Relaxed structures from a DFT study of a Ga vacancy near the interface of HfO2 on GaAs(110)

They can include metastable forms and reference structures, such as a clean host or a free molecule. Learned potentials proposed many of the starting structures, and made any amorphous part.

A periodic cell (As48Ga47H4Hf39O78, charge +2, net moment 1 μB), relaxed in HSE06:
216
Lattice="11.3358 0 0 0 12.0234 0 -0.0142 0.5917 27.5038" pbc="T T T"
Ga 8.216 2.261 0.072
As 1.248 0.041 0.304
As 6.907 4.372 0.272
Ga 2.882 1.925 0.431
As 1.35 3.924 0.429
Ga 8.705 10.341 0.443
Ga 2.684 10.092 0.549
Ga 8.526 6.142 0.626
As 7.35 8.289 0.614
Ga 2.91 5.638 0.826
Ga 5.9 0.179 2.186
As 9.816 2.155 2.168
As 0.132 8.163 2.272
As 4.337 10.244 2.347
Ga 0.042 0.204 2.398
As 4.328 2.089 2.41
Ga 5.692 4.145 2.404
Ga 0.012 4.044 2.475
Ga 5.748 8.277 2.477
As 10.004 10.156 2.531
As 4.364 6.235 2.567
As 10.005 6.155 2.559
As 7.134 0.129 4.318
Ga 8.539 2.138 4.296
Ga 2.879 10.241 4.349
As 1.435 0.199 4.416
Ga 2.945 2.131 4.439
As 1.477 4.115 4.417
As 7.109 4.142 4.396
As 1.41 8.205 4.404
Ga 2.818 6.163 4.489
Ga 8.49 6.164 4.519
As 7.102 8.175 4.491
Ga 8.533 10.157 4.519
Ga 5.708 0.141 6.339
As 9.93 2.167 6.33
Ga 0.034 4.15 6.41
Ga 5.684 4.167 6.423
As 4.236 10.186 6.394
Ga 0.031 0.184 6.454
As 4.3 2.145 6.454
As 4.26 6.182 6.467
As 9.941 6.153 6.463
Ga 5.662 8.194 6.476
Ga 11.311 8.181 6.469
As 9.951 10.198 6.491
Ga 8.502 2.174 8.345
As 7.108 12.169 8.345
As 1.468 4.171 8.378
As 7.08 4.176 8.431
As 1.447 8.174 8.433
Ga 2.83 10.206 8.43
Ga 2.861 2.152 8.463
Ga 2.861 6.181 8.495
Ga 8.5 6.178 8.463
As 7.09 8.195 8.46
Ga 8.535 10.179 8.507
As 1.413 12.2 8.479
As 9.966 2.201 10.317
Ga 5.668 12.182 10.329
Ga 0.06 4.191 10.363
Ga 5.622 4.176 10.434
As 9.932 6.168 10.438
Ga 5.641 8.234 10.449
As 4.242 2.149 10.476
As 4.258 6.208 10.509
Ga 0.05 8.14 10.482
As 4.192 10.213 10.451
As 9.998 10.156 10.495
Ga 0.015 12.21 10.535
Ga 8.483 2.28 12.237
As 7.281 12.179 12.182
As 1.519 4.172 12.323
Ga 8.381 6.217 12.347
As 7.021 4.199 12.428
As 7.02 8.231 12.446
As 1.449 8.117 12.529
Ga 8.569 10.118 12.488
Ga 2.729 10.211 12.483
Ga 2.9 2.133 12.575
Ga 2.961 6.148 12.637
As 1.359 12.235 12.625
Ga 5.674 12.101 13.907
Ga 11.32 4.499 14.143
As 10.004 2.346 14.185
As 9.671 6.25 14.39
Ga 11.179 8.205 14.393
As 4.151 10.24 14.398
As 4.349 2.062 14.544
Ga 5.683 4.171 14.52
Ga 5.638 8.255 14.5
Ga 11.123 12.245 14.611
As 4.282 6.194 14.74
As 9.797 10.204 14.664
H 8.957 2.403 15.278
O 1.133 5.043 15.443
O 6.467 11.699 15.585
H 6.6 8.47 15.717
O 7.008 4.15 15.96
O 0.407 8.033 16.293
O 0.087 0.763 16.501
Hf 4.374 11.97 16.595
Hf 8.324 5.631 16.716
Hf 1.58 6.277 16.797
O 8.667 7.912 17.2
O 9.058 3.838 17.298
Hf 10.242 9.085 17.304
O 6.537 6.326 17.442
Hf 7.232 11.632 17.36
O 3.093 1.233 17.463
O 5.871 1.222 17.451
O 2.736 10.797 17.467
Hf 10.396 2.358 17.618
Hf 6.93 2.892 17.62
O 3.252 7.52 17.625
O 8.55 1.328 17.7
O 2.907 4.945 17.689
O 5.375 10.545 17.771
O 8.972 10.669 17.8
O 5.107 3.813 17.884
Hf 4.641 5.972 18.005
Hf 1.309 12.243 18.043
O 0.277 5.59 18.066
O 1.09 2.502 18.2
Hf 3.213 3.061 18.377
Hf 3.701 9.338 18.45
O 8.735 5.977 18.727
O 0.054 10.467 18.664
Hf 7.443 7.594 18.909
O 10.829 0.985 19.12
O 10.633 7.979 19.052
O 5.286 7.783 19.235
O 7.265 11.819 19.47
Hf 10.557 5.966 19.63
Hf 9.337 11.743 19.557
O 7.159 3.245 19.667
O 10.426 3.506 19.67
O 2.148 9.107 19.855
O 7.676 9.292 19.889
O 1.939 0.717 19.98
O 2.252 3.791 20.049
O 4.879 5.262 20.006
O 4.336 2.182 20.059
O 4.199 10.39 20.199
Hf 0.159 9.209 20.349
Hf 0.721 2.449 20.413
Hf 6.272 10.517 20.605
O 7.255 6.836 20.814
Hf 8.787 3.418 20.917
O 8.95 1.284 20.97
Hf 5.529 3.493 20.963
O 0.67 6.395 21.069
O 10.115 10.643 21.064
Hf 3.494 0.621 21.233
O 9.414 5.312 21.228
Hf 5.266 6.859 21.223
O 3.291 7.097 21.467
Hf 2.292 5.182 21.564
O 5.429 12.136 21.591
O 10.052 8.076 21.677
Hf 3.113 9.194 21.718
O 5.276 8.869 21.882
O 0.174 1.311 22.076
O 0.92 3.713 22.124
O 7.226 4.351 22.112
O 1.129 8.959 22.233
O 4.102 4.279 22.285
O 7.533 10.878 22.317
O 2.891 1.862 22.625
Hf 8.184 6.279 22.556
O 3.08 11.082 22.552
O 5.938 2.338 22.714
Hf 9.18 9.621 22.693
Hf 9.682 0.919 22.851
O 9.329 3.01 22.855
Hf 0.212 7.259 23.016
O 5.878 6.538 23.164
O 7.751 8.295 23.339
O 1.781 5.927 23.393
Hf 6.279 12.294 23.372
O 9.997 6.102 23.621
Hf 0.97 2.417 23.717
O 10.055 11.15 23.783
Hf 5.817 8.672 23.889
O 3.507 8.879 23.948
O 7.926 1.153 24.029
Hf 4.221 3.049 23.978
Hf 7.587 3.193 23.976
O 10.242 8.631 24.169
O 5.561 10.624 24.281
O 4.623 0.975 24.486
O 7.82 5.335 24.457
Hf 3.477 11.389 24.53
O 10.745 1.446 24.619
O 1.715 12.335 24.676
O 2.417 3.232 24.844
O 0.18 4.249 24.904
O 3.978 5.093 24.869
O 5.916 3.582 24.999
Hf 5.819 5.711 25.147
O 0.89 7.298 25.228
Hf 9.795 5.09 25.347
Hf 1.993 5.261 25.287
Hf 11.299 11.681 25.404
O 5.597 7.643 25.541
O 0.958 9.8 25.623
Hf 2.607 8.566 25.678
O 8.805 3.378 25.773
Hf 10.683 8.553 26
O 3.465 10.325 26.29
O 3.018 6.84 26.586
O 9.76 6.751 26.579
O 9.982 10.401 26.582
H 3.899 2.511 26.757
H 6.432 8.795 26.926
As 7.063 0.685 27.491

A periodic cell (As48Ga47H4Hf39O78, charge +1), relaxed in HSE06:
216
Lattice="11.3358 0 0 0 12.0234 0 -0.0142 0.5917 27.5038" pbc="T T T"
As 7.193 0.084 0.02
Ga 8.18 2.33 0.091
As 1.238 0.11 0.281
As 6.928 4.459 0.293
Ga 2.868 2.001 0.414
As 1.381 3.997 0.434
Ga 8.561 6.24 0.648
Ga 2.606 10.149 0.584
Ga 2.621 6.009 0.836
As 1.206 8.046 0.84
As 7.646 8.525 0.835
Ga 9.134 10.682 0.802
Ga 5.871 0.156 2.115
As 9.779 2.19 2.145
Ga 10.975 12.012 2.128
As 4.309 10.224 2.335
As 4.324 2.072 2.394
Ga 0.06 3.966 2.449
Ga 5.672 4.146 2.385
Ga 5.741 8.255 2.415
As 4.367 6.202 2.475
As 10.043 6.038 2.59
As 11.11 8.25 2.773
As 1.231 12.083 4.225
As 7.105 0.131 4.286
Ga 8.548 2.133 4.277
Ga 2.811 10.194 4.33
Ga 2.84 1.988 4.354
As 1.492 4.051 4.413
As 7.078 4.097 4.399
Ga 2.903 6.068 4.446
Ga 8.511 6.076 4.516
As 1.471 8.076 4.522
As 7.091 8.096 4.464
Ga 8.307 10.145 4.802
As 9.926 2.124 6.322
Ga 5.682 12.114 6.345
Ga 0.043 0.15 6.385
As 4.232 2.062 6.396
Ga 0.044 4.101 6.398
Ga 5.658 4.079 6.411
As 4.212 10.138 6.37
As 4.267 6.108 6.473
As 9.935 6.096 6.483
Ga 0.018 8.086 6.525
Ga 5.642 8.137 6.471
As 9.995 10.135 6.501
Ga 8.508 2.128 8.341
As 7.105 12.125 8.342
Ga 2.857 2.095 8.447
As 1.468 4.123 8.379
As 7.059 4.108 8.427
Ga 2.833 10.166 8.427
As 1.399 12.151 8.447
Ga 2.864 6.131 8.498
Ga 8.481 6.118 8.465
As 1.453 8.13 8.495
As 7.078 8.147 8.454
Ga 8.525 10.129 8.517
As 9.966 2.163 10.317
Ga 5.669 12.145 10.337
Ga 5.619 4.13 10.44
Ga 0.061 4.154 10.365
As 9.92 6.126 10.443
As 4.233 2.107 10.469
As 4.258 6.167 10.514
Ga 0.045 8.097 10.52
Ga 5.636 8.198 10.451
As 9.997 10.119 10.499
As 4.188 10.179 10.455
Ga 0.018 12.173 10.522
Ga 8.488 2.254 12.243
As 7.28 12.155 12.191
As 1.515 4.144 12.331
As 7.017 4.166 12.437
Ga 8.376 6.185 12.358
As 7.02 8.205 12.443
Ga 8.567 10.095 12.497
Ga 2.73 10.187 12.497
Ga 2.897 2.1 12.576
Ga 2.962 6.12 12.645
As 1.446 8.09 12.558
As 1.35 12.206 12.627
Ga 5.682 12.08 13.928
As 10.006 2.337 14.191
Ga 11.323 4.495 14.157
As 9.664 6.237 14.402
Ga 11.173 8.191 14.42
As 4.157 10.22 14.409
As 4.348 2.041 14.544
Ga 5.683 4.154 14.539
Ga 5.638 8.23 14.5
Ga 11.114 12.235 14.637
As 4.28 6.175 14.741
As 9.791 10.191 14.671
H 8.956 2.398 15.28
O 1.141 5.058 15.442
O 6.473 11.692 15.605
H 6.615 8.441 15.703
O 7.005 4.142 15.972
O 0.397 8.032 16.311
O 0.084 0.756 16.517
Hf 4.367 11.962 16.618
Hf 8.318 5.637 16.742
Hf 1.575 6.274 16.822
O 8.658 7.915 17.217
O 9.055 3.84 17.31
Hf 10.236 9.087 17.336
Hf 7.226 11.632 17.392
O 3.087 1.231 17.474
O 5.861 1.22 17.466
O 6.527 6.324 17.451
O 2.738 10.794 17.486
Hf 6.923 2.89 17.64
O 3.244 7.519 17.637
O 8.537 1.334 17.714
Hf 10.39 2.36 17.654
O 2.901 4.945 17.708
O 5.369 10.542 17.776
O 8.976 10.681 17.815
O 5.097 3.811 17.889
Hf 4.638 5.971 18.037
O 0.258 5.585 18.069
Hf 1.303 12.236 18.068
O 1.084 2.498 18.215
Hf 3.209 3.055 18.4
Hf 3.704 9.332 18.48
O 8.725 5.98 18.742
O 0.062 10.459 18.679
Hf 7.425 7.597 18.934
O 10.823 0.976 19.139
O 10.628 7.981 19.067
O 5.277 7.785 19.245
O 7.258 11.818 19.496
Hf 10.553 5.971 19.649
Hf 9.329 11.741 19.596
O 7.153 3.249 19.68
O 10.42 3.499 19.681
O 2.156 9.116 19.871
O 7.671 9.302 19.887
O 1.943 0.72 19.999
O 4.903 5.269 20.011
O 4.339 2.182 20.068
O 2.252 3.793 20.062
O 4.209 10.397 20.225
Hf 0.723 2.452 20.441
Hf 0.164 9.201 20.378
Hf 6.278 10.513 20.662
O 7.248 6.847 20.834
Hf 8.779 3.429 20.936
O 8.946 1.288 20.986
Hf 5.525 3.495 20.987
O 0.669 6.413 21.063
O 10.122 10.64 21.085
O 9.407 5.321 21.233
Hf 3.496 0.629 21.264
Hf 5.263 6.849 21.273
O 3.292 7.108 21.457
Hf 2.272 5.201 21.577
O 5.43 12.147 21.624
O 10.062 8.088 21.695
Hf 3.129 9.2 21.742
O 5.295 8.868 21.896
O 0.172 1.325 22.094
O 0.909 3.729 22.13
O 7.218 4.369 22.128
O 1.147 8.961 22.242
O 4.11 4.315 22.28
O 7.522 10.876 22.361
O 2.904 1.899 22.619
Hf 8.182 6.293 22.583
O 3.086 11.09 22.598
O 5.928 2.356 22.739
Hf 9.2 9.62 22.745
Hf 9.677 0.942 22.88
O 9.317 3.029 22.864
Hf 0.198 7.288 23.067
O 5.869 6.558 23.203
O 7.757 8.297 23.336
O 1.786 5.945 23.397
Hf 6.265 12.307 23.416
O 9.992 6.097 23.624
Hf 0.971 2.441 23.747
O 10.032 11.182 23.808
Hf 5.837 8.686 23.934
O 3.553 8.829 23.941
Hf 4.233 3.086 23.995
Hf 7.593 3.221 24.013
O 7.915 1.177 24.05
O 10.245 8.644 24.199
O 5.532 10.641 24.323
O 4.608 0.994 24.517
O 7.817 5.362 24.482
O 10.737 1.483 24.62
Hf 3.443 11.421 24.582
O 1.738 12.457 24.668
O 2.427 3.267 24.85
O 4.006 5.102 24.845
O 0.185 4.279 24.918
O 5.927 3.594 25.037
Hf 5.83 5.742 25.207
O 0.87 7.312 25.192
Hf 2.02 5.292 25.299
Hf 9.811 5.132 25.378
O 0.966 9.877 25.375
Hf -0.01 11.705 25.4
O 5.748 7.681 25.6
Hf 2.558 8.563 25.615
O 8.814 3.416 25.789
Hf 10.721 8.633 26.095
O 3.38 10.304 26.34
O 3.069 6.847 26.486
O 9.747 6.817 26.584
O 10.101 10.502 26.674
H 3.904 2.526 26.756
H 6.944 9.296 27.01

A periodic cell (As48Ga47H4Hf39O78, net moment 1 μB), relaxed in HSE06:
216
Lattice="11.3358 0 0 0 12.0234 0 -0.0142 0.5917 27.5038" pbc="T T T"
Ga 8.24 2.239 0.114
As 7.283 12.007 0.179
As 1.246 0.067 0.324
As 6.892 4.322 0.285
Ga 2.852 1.984 0.431
As 1.379 3.992 0.433
Ga 8.52 6.102 0.606
Ga 2.602 10.062 0.592
As 7.406 8.283 0.69
Ga 8.956 10.208 0.665
Ga 2.6 6.047 0.762
As 1.195 8.027 0.804
Ga 5.874 0.16 2.235
As 9.822 2.132 2.203
Ga 0.043 0.163 2.441
As 4.327 2.117 2.417
Ga 0.015 4.034 2.43
Ga 5.647 4.189 2.402
As 4.295 10.255 2.361
As 9.991 6.075 2.511
As 4.302 6.247 2.462
Ga 5.701 8.267 2.492
As 10.316 9.99 2.775
As 1.163 8.442 4.248
As 7.14 0.167 4.35
Ga 8.517 2.19 4.298
Ga 2.711 6.338 4.336
As 1.455 0.319 4.447
Ga 2.954 2.24 4.443
As 1.463 4.218 4.391
As 7.092 4.209 4.388
Ga 2.809 10.293 4.367
Ga 8.517 6.225 4.474
As 7.122 8.243 4.479
Ga 8.606 10.212 4.512
Ga 5.701 0.197 6.346
As 9.917 2.248 6.331
Ga 0.019 4.243 6.378
Ga 5.645 4.266 6.386
As 4.177 6.296 6.375
As 9.948 6.26 6.447
Ga 0.012 8.3 6.423
Ga 5.657 8.256 6.441
As 4.222 10.25 6.394
Ga 0.016 0.253 6.453
As 4.302 2.226 6.464
As 9.923 10.279 6.559
Ga 8.474 2.252 8.325
As 7.082 0.22 8.371
As 1.455 4.239 8.359
As 7.049 4.269 8.409
Ga 2.851 6.253 8.448
Ga 8.501 6.255 8.433
As 1.432 8.245 8.441
Ga 2.827 10.265 8.426
As 1.406 0.242 8.484
Ga 2.851 2.22 8.461
As 7.067 8.26 8.453
Ga 8.507 10.253 8.538
As 9.945 2.259 10.303
Ga 0.051 4.245 10.344
Ga 5.614 4.235 10.423
As 9.917 6.222 10.428
Ga 5.629 8.283 10.441
Ga 5.651 12.243 10.351
Ga 0.003 0.241 10.531
As 4.226 2.211 10.484
As 4.238 6.262 10.486
Ga 0.038 8.195 10.481
As 9.979 10.211 10.52
As 4.18 10.266 10.459
Ga 8.479 2.319 12.235
As 7.268 12.22 12.205
As 1.504 4.21 12.312
Ga 8.375 6.254 12.343
As 7.012 4.237 12.425
As 7.008 8.267 12.443
As 1.432 8.152 12.535
Ga 8.56 10.155 12.512
Ga 2.711 10.251 12.482
Ga 2.894 2.174 12.585
Ga 2.951 6.184 12.618
As 1.342 12.278 12.633
Ga 5.666 12.132 13.937
Ga 11.311 4.521 14.138
As 10.001 2.365 14.183
As 9.655 6.265 14.395
Ga 11.17 8.214 14.412
As 4.142 10.261 14.391
Ga 5.678 4.187 14.524
Ga 5.622 8.269 14.495
As 4.331 2.09 14.566
Ga 11.106 12.255 14.629
As 4.267 6.21 14.723
As 9.786 10.212 14.685
H 8.949 2.446 15.266
O 1.135 5.061 15.428
O 6.453 11.691 15.608
H 6.584 8.48 15.712
O 7.003 4.14 15.958
O 0.395 8.025 16.307
O 0.072 0.74 16.509
Hf 4.366 11.932 16.625
Hf 8.318 5.621 16.732
Hf 1.567 6.258 16.821
O 8.653 7.891 17.213
O 9.053 3.821 17.299
Hf 10.233 9.061 17.341
O 6.522 6.304 17.439
Hf 7.231 11.622 17.39
O 3.07 1.197 17.463
O 5.85 1.2 17.478
O 2.729 10.759 17.491
Hf 6.918 2.871 17.621
O 3.237 7.488 17.645
O 8.517 1.319 17.672
Hf 10.377 2.331 17.654
O 2.894 4.916 17.692
O 5.362 10.518 17.777
O 8.975 10.659 17.814
O 5.09 3.788 17.873
Hf 4.634 5.94 18.029
O 0.245 5.55 18.056
Hf 1.289 12.202 18.06
O 1.072 2.456 18.212
Hf 3.201 3.022 18.383
Hf 3.697 9.301 18.489
O 8.717 5.95 18.734
O 0.051 10.417 18.688
Hf 7.422 7.563 18.932
O 10.802 0.927 19.127
O 10.623 7.939 19.064
O 5.278 7.753 19.242
O 7.26 11.778 19.491
Hf 10.546 5.928 19.645
Hf 9.331 11.676 19.617
O 7.158 3.209 19.661
O 10.412 3.448 19.673
O 2.154 9.075 19.88
O 7.689 9.269 19.877
O 1.931 0.672 19.985
O 4.333 2.135 20.044
O 2.243 3.746 20.044
O 4.906 5.229 19.995
O 4.212 10.349 20.227
Hf 0.718 2.399 20.439
Hf 0.163 9.145 20.388
Hf 6.284 10.465 20.657
O 7.249 6.808 20.829
Hf 8.775 3.374 20.937
O 8.943 1.232 20.987
Hf 5.523 3.443 20.967
O 0.668 6.362 21.046
O 10.13 10.583 21.105
Hf 3.494 0.57 21.242
O 9.397 5.268 21.222
Hf 5.262 6.801 21.265
O 3.292 7.053 21.468
Hf 2.267 5.145 21.565
O 5.427 12.091 21.613
O 10.056 8.029 21.697
Hf 3.123 9.15 21.765
O 5.289 8.816 21.896
O 0.162 1.264 22.087
O 0.909 3.664 22.118
O 7.215 4.312 22.116
O 4.101 4.239 22.242
O 1.142 8.895 22.24
O 7.535 10.83 22.342
O 2.896 1.839 22.594
Hf 8.174 6.24 22.583
O 3.056 11.048 22.563
O 5.935 2.296 22.713
Hf 9.2 9.548 22.768
Hf 9.674 0.875 22.886
O 9.313 2.968 22.864
Hf 0.201 7.229 23.077
O 5.87 6.488 23.186
O 7.739 8.243 23.34
O 1.775 5.868 23.379
Hf 6.263 12.245 23.406
O 9.987 6.027 23.611
Hf 0.97 2.372 23.748
O 10.022 11.12 23.824
Hf 5.795 8.626 23.939
Hf 4.228 2.998 23.964
Hf 7.585 3.157 24.005
O 3.544 8.864 23.984
O 7.908 1.116 24.056
O 10.261 8.569 24.204
O 5.57 10.582 24.329
O 4.598 0.908 24.486
O 7.808 5.286 24.476
O 10.737 1.413 24.615
Hf 3.429 11.312 24.568
O 1.737 12.393 24.68
O 2.436 3.179 24.85
O 4.014 5.001 24.761
O 0.193 4.192 24.895
O 5.92 3.498 25.028
Hf 5.813 5.654 25.189
O 0.892 7.235 25.177
Hf 2.045 5.219 25.278
O 0.967 9.836 25.319
Hf 9.822 5.046 25.358
Hf -0.009 11.627 25.406
O 5.731 7.587 25.582
O 8.81 3.344 25.8
Hf 2.535 8.509 25.752
Hf 10.768 8.516 26.118
O 3.421 10.292 26.342
O 3.14 6.709 26.392
O 9.745 6.722 26.558
O 10.075 10.384 26.648
H 3.917 2.515 26.799
H 6.593 8.99 26.934

A periodic cell (As48Ga47H4Hf39O78, net moment 1 μB), relaxed in HSE06:
216
Lattice="11.3358 0 0 0 12.0234 0 -0.0142 0.5917 27.5038" pbc="T T T"
Ga 8.214 2.25 0.117
As 1.276 0.124 0.305
As 6.917 4.358 0.271
Ga 2.829 2.081 0.428
As 1.286 4.057 0.474
Ga 8.661 10.361 0.482
As 7.362 8.271 0.623
Ga 8.551 6.097 0.739
Ga 2.642 10.139 0.673
Ga 2.512 6.091 0.919
As 1.14 8.216 1.385
Ga 5.88 0.219 2.156
As 9.798 2.16 2.179
As 4.405 10.28 2.332
Ga 0.017 0.23 2.377
As 4.295 2.113 2.397
Ga 5.663 4.142 2.37
Ga 11.176 4.15 2.457
As 4.364 6.197 2.453
As 10.093 6.322 2.538
Ga 5.731 8.239 2.47
As 10.014 10.234 2.48
As 1.494 8.218 3.985
As 7.109 0.147 4.293
Ga 8.514 2.142 4.28
As 1.455 4.16 4.342
Ga 2.914 10.239 4.284
As 1.453 0.204 4.38
Ga 2.906 2.172 4.414
As 7.073 4.127 4.373
Ga 8.519 6.099 4.353
Ga 2.875 6.187 4.381
Ga 8.529 10.167 4.414
As 7.134 8.152 4.454
Ga 11.295 8.167 6.208
Ga 5.69 0.147 6.302
As 9.944 2.177 6.299
Ga 0.057 4.169 6.348
Ga 0.04 0.184 6.396
As 4.28 2.154 6.432
Ga 5.673 4.168 6.384
As 9.925 6.143 6.365
As 4.26 6.191 6.415
Ga 5.683 8.193 6.412
As 4.239 10.181 6.36
As 9.954 10.2 6.401
Ga 8.514 2.177 8.303
As 1.423 8.173 8.277
As 7.118 12.166 8.307
Ga 2.857 2.152 8.436
As 1.467 4.177 8.351
As 7.091 4.183 8.393
Ga 2.861 6.193 8.428
Ga 8.526 6.19 8.395
As 7.097 8.194 8.42
Ga 2.825 10.194 8.375
Ga 8.556 10.169 8.439
As 1.411 12.197 8.449
As 9.966 2.2 10.299
Ga 0.067 4.19 10.336
Ga 5.679 12.171 10.295
Ga 5.636 4.181 10.398
As 9.934 6.168 10.401
Ga 0.058 8.139 10.384
Ga 5.655 8.233 10.411
As 4.188 10.203 10.416
As 4.253 2.147 10.453
As 4.256 6.212 10.465
As 10.001 10.155 10.457
Ga 0.023 12.208 10.504
Ga 8.487 2.274 12.222
As 7.28 12.169 12.176
As 1.524 4.171 12.312
Ga 8.394 6.217 12.325
As 7.023 4.199 12.417
As 7.022 8.229 12.426
As 1.441 8.116 12.48
Ga 8.585 10.11 12.466
Ga 2.74 10.206 12.46
Ga 2.916 2.128 12.556
Ga 2.969 6.155 12.596
As 1.363 12.233 12.614
Ga 5.687 12.09 13.921
Ga -0.005 4.495 14.141
As 10.01 2.34 14.18
As 9.67 6.241 14.389
Ga 11.184 8.195 14.387
As 4.149 10.234 14.395
As 4.354 2.053 14.544
Ga 5.687 4.169 14.522
Ga 5.638 8.243 14.484
Ga 11.131 12.24 14.62
As 4.268 6.19 14.722
As 9.807 10.194 14.666
H 8.968 2.405 15.277
O 1.12 5.032 15.467
O 6.468 11.692 15.609
H 6.608 8.446 15.698
O 7.006 4.145 15.976
O 0.4 8.023 16.308
O 0.088 0.754 16.524
Hf 4.367 11.958 16.614
Hf 8.325 5.627 16.737
Hf 1.579 6.264 16.821
O 8.666 7.895 17.221
O 9.065 3.831 17.307
Hf 10.241 9.068 17.339
Hf 7.228 11.626 17.393
O 3.09 1.224 17.487
O 5.863 1.214 17.475
O 6.533 6.312 17.461
O 2.729 10.786 17.496
Hf 6.922 2.885 17.643
O 8.538 1.325 17.711
Hf 10.39 2.344 17.651
O 2.907 4.934 17.712
O 3.249 7.508 17.653
O 5.361 10.536 17.776
O 8.973 10.664 17.81
O 5.099 3.802 17.899
Hf 4.643 5.96 18.047
O 0.28 5.591 18.098
Hf 1.304 12.233 18.077
O 1.087 2.489 18.231
Hf 3.209 3.05 18.417
Hf 3.699 9.326 18.488
O 8.732 5.958 18.748
O 0.039 10.448 18.708
Hf 7.435 7.572 18.944
O 10.824 0.963 19.144
O 10.611 7.966 19.093
O 5.284 7.765 19.259
O 7.266 11.795 19.499
Hf 9.343 11.709 19.597
O 7.153 3.231 19.689
O 10.419 3.487 19.689
Hf 10.556 5.951 19.669
O 2.141 9.105 19.893
O 7.675 9.282 19.888
O 1.945 0.71 20.011
O 4.902 5.251 20.024
O 4.335 2.174 20.084
O 2.248 3.791 20.084
O 4.218 10.355 20.229
Hf 0.15 9.178 20.409
Hf 0.722 2.443 20.451
Hf 6.282 10.493 20.661
Hf 8.78 3.4 20.948
O 7.255 6.833 20.85
O 8.952 1.258 20.99
Hf 5.526 3.478 21.01
O 0.66 6.408 21.098
O 10.111 10.619 21.11
O 9.403 5.296 21.25
Hf 3.488 0.625 21.288
Hf 5.264 6.832 21.276
O 3.29 7.09 21.491
Hf 2.262 5.192 21.617
O 5.425 12.116 21.625
O 10.054 8.074 21.745
Hf 3.114 9.188 21.76
O 5.278 8.847 21.922
O 0.172 1.311 22.102
O 0.884 3.723 22.141
O 7.225 4.331 22.14
O 4.1 4.289 22.302
O 1.133 8.947 22.276
O 7.524 10.845 22.364
O 2.872 1.887 22.635
Hf 8.178 6.262 22.605
O 3.088 11.078 22.589
O 5.914 2.319 22.738
Hf 9.193 9.598 22.784
Hf 9.686 0.898 22.882
O 9.326 2.989 22.872
Hf 0.198 7.268 23.124
O 5.884 6.518 23.195
O 1.777 5.928 23.442
O 7.751 8.273 23.39
Hf 6.258 12.279 23.419
O 9.987 6.078 23.649
Hf 0.935 2.449 23.759
O 10.066 11.146 23.814
Hf 5.819 8.648 23.935
O 7.918 1.134 24.04
Hf 4.21 3.045 24.014
Hf 7.602 3.18 24.029
O 3.493 8.888 23.986
O 10.24 8.625 24.265
O 5.556 10.603 24.333
O 4.591 0.949 24.507
O 7.814 5.32 24.494
O 10.737 1.437 24.643
Hf 3.459 11.345 24.601
O 1.716 12.306 24.697
O 2.405 3.221 24.868
O 0.178 4.235 24.909
O 3.985 5.061 24.89
O 5.918 3.55 25.019
Hf 5.817 5.679 25.229
O 0.86 7.292 25.259
Hf 9.802 5.085 25.403
Hf 2.003 5.257 25.368
Hf 11.3 11.673 25.467
O 5.588 7.617 25.566
Hf 2.579 8.541 25.709
O 0.932 9.794 25.692
O 8.814 3.358 25.781
Hf 10.657 8.564 26.155
O 3.404 10.286 26.381
O 9.737 6.741 26.596
O 3.026 6.823 26.56
O 9.936 10.439 26.58
H 3.884 2.667 26.777
H 6.433 8.842 26.943
As 7.028 0.708 27.467
